r2SCAN run on hexagonal ZrNb2 (space group P6_3/mmc, hexagonal) finished: resistivity–mean free path product along the worst axis = 12.3 ×10⁻¹⁶ Ω m²
r2SCAN run on CaMgRh (space group P-62m) finished: resistivity–mean free path product along the worst axis = 23.5 ×10⁻¹⁶ Ω m²
r2SCAN run on trigonal Ba2IrIn6 (space group P-3m1, trigonal) finished: resistivity–mean free path product along the worst axis = 25.9 ×10⁻¹⁶ Ω m²
r2SCAN run on RhZn2 (space group Fddd) finished: resistivity–mean free path product along the worst axis = 17.7 ×10⁻¹⁶ Ω m²